Calculated properties

| Compound | Symmetry | Theory | Optical birefringence at a wavelength of 193 nm based on the HSE06 electronic structure | Index of refraction at λ = 193 nm (HSE06) |
|---|---|---|---|---|
| cubic Cs<sub>2</sub>RbFeF<sub>6</sub> (cesium rubidium iron fluoride) | Fm-3m | hybrid DFT (HSE06) | 0.000 | 1.79 |
| monoclinic CsGe<sub>8</sub>H | P2<sub>1</sub>/m | hybrid DFT (HSE06) | 0.499 | 1.19 |
| rhombohedral OSZr | R-3m | hybrid DFT (HSE06) | 0.305 | 2.28 |
| rhombohedral NaLaPt<sub>2</sub>O<sub>6</sub> (sodium lanthanum platinum oxide) | R3 | hybrid DFT (HSE06) | 0.024 | 2.71 |